* trigonal Al3NPAs (space group No. 156): GGA-PBEsol atomic volume 17.6 Å^3/atom